First-principles data

CH3|Si2|H with 11.5×10¹² electrons per cm² by VASP (PBE, rigid bands) -> bandgap Stark shift -1 meV, gate electrode voltage 2.81 V, capacitive effective thickness 1.67 nm
F|Si2Ge1|H at +2.6% strain with 15×10¹² electrons per cm² by our DFT code (LDA, rigid bands) -> bandgap Stark shift -32 meV
CN|Si2Ge2Si2|H at −3% strain with 7×10¹² electrons per cm² by r2SCAN meta-GGA -> bandgap Stark shift -58 meV, gate electrode voltage -2.84 V, capacitive effective thickness 1.86 nm
H|Si1Ge1|Br at −3% strain with 5×10¹² holes per cm² by VASP (PBE, rigid bands) -> bandgap Stark shift -70 meV, capacitive effective thickness 1.79 nm
F|Si4|CN at +2.7% strain with 17×10¹² holes per cm² by our DFT code (LDA, charged gate) -> bandgap Stark shift 11 meV, gate electrode voltage -3.58 V, capacitive effective thickness 1.78 nm
F/Si3/H slab with electron doping of 12.5×10¹² cm⁻² by VASP (PBE, rigid bands) -> bandgap Stark shift 29 meV, capacitive effective thickness 1.85 nm
CN|Si1Ge1Si1|H at +1.4% strain with 25×10¹² holes per cm² by r2SCAN meta-GGA -> bandgap Stark shift -4 meV, gate electrode voltage -6.46 V, capacitive effective thickness 1.79 nm
H|Si5|H at −1.2% strain with 8×10¹² holes per cm² by r2SCAN meta-GGA -> bandgap Stark shift -57 meV